Calculated properties

Ba2TiSnO6 [Fm-3m, No. 225], indium dopant on a tin site, 1 in 4; MACE-MPA-0 (machine-learned potential); ΔE_sub: 1.09 eV
GeSiO4 [I4_1md, No. 109], boron dopant on a germanium site, 1 in 6; SCAN (remark: doubtful: it includes the strain energy of another functional's geometry); ΔE_sub: 2.17 eV